{"compound": "Nb₂W₃Si₃C₈", "space_group": "P3m1", "system": "Ga_{Si} center (site 1 of 3), 16.7% Ga doping", "method": "DFT-LDA", "electronic density of states near the Fermi level (within about 0.4 eV) [states/eV per atom]": 0.448}